Calculated properties

[DFT-r2SCAN] 4H-SiC [P63mc, no. 186]: hole effective mass in the ab plane = 1.2 m₀, c-axis hole effective mass = 1.4 m₀; vs measured: hole mass = 0.66 m_e (4H, in the basal plane, uppermost valence band, optically detected cyclotron resonance), hole mass = 1.75 m_e (4H, along c)
[DFT-r2SCAN] Co1 Ge2 La1 [Cmcm, no. 63]: modulus of elasticity in shear = 54.1 GPa, modulus of elasticity in tension = 136 GPa, Poisson's ratio σ = 0.26, crystal density = 7.34 g/cc, bulk modulus B = 93.1 GPa, universal anisotropy index A^U = 0.13
[DFT-r2SCAN] Mg1 Pd6 Zr1 [P4/mmm, no. 123]: CIELAB lightness L* = 83, CIELAB red-green coordinate a* = -4, b* value = -3, C* = 4
[DFT-r2SCAN] Ca1 Ir1 O6 Te1 [P-31c, no. 163]: number of 5d electrons per iridium atom in filled states = 6.6, normalized first moment of the occupied Ir 5d projected density of states about the VBM = -3.37 eV, number of 5s electrons per tellurium atom in filled states = 0.8, normalized first moment of the occupied Te 5s projected density of states about the VBM = -10.51 eV, number of 5p electrons per tellurium atom in filled states = 1.3, normalized first moment of the occupied Te 5p projected density of states about the VBM = -6.85 eV